When GeSc2SeTe3 (#44) (under an applied pressure of 3 GPa) is calculated with r2SCAN meta-GGA, the calculated band gap is 0.32 eV.